{"formula": "Ti₂Cu₃Ag₃", "sg": "Pmm2, #25", "xc": "EAM (force field)", "average volume per atom [Å³/atom]": 16}
{"formula": "HfZrSi₂O₈", "sg": "P4̄2m, #111", "xc": "SevenNet-l3i5 (machine-learned potential)", "average volume per atom [Å³/atom]": 10}
{"formula": "Ba2PtF6", "sg": "I4/mmm", "xc": "MACE-MPA-0 (machine-learned potential)", "average volume per atom [Å³/atom]": 17}
{"formula": "RuGaF₆", "sg": "R3̄, #148", "xc": "r²SCAN+D3(BJ)", "average volume per atom [Å³/atom]": 12}
{"formula": "HfZrTi6Mn4", "sg": "I4/mmm", "case": "at 5 GPa", "xc": "r2SCAN meta-GGA", "average volume per atom [Å³/atom]": 15}
{"formula": "Pt₂AgCu₃Al₂", "sg": "R3m, #160", "xc": "EAM (force field)", "average volume per atom [Å³/atom]": 14}
{"formula": "SrTaO₃", "sg": "I4/mcm, #140", "xc": "SevenNet-l3i5 (machine-learned potential)", "average volume per atom [Å³/atom]": 13}
{"formula": "EuSe₂", "sg": "P4/nmm, #129", "xc": "PET-OMat-S (machine-learned potential)", "average volume per atom [Å³/atom]": 25}